First-principles data

amorphous InGaZnO₄ surface bearing 6.9 OH groups per nm², reaction O-In(acac)2* + H2O → O-In(OH)(acac)* + Hacac (co-reactant's ligand exchange; following O-H* + In(acac)3 → O-In(acac)2* + Hacac; the grafted In is bonded to two O of the surface), 1.16 nm² cell by HSE06-D3(BJ)//r²SCAN+rVV10 (remark: not checked against measurements; one patch of a glass that a learned potential made) -> reaction energy at the most stable site found, from separated reactants to separated products 0.38 eV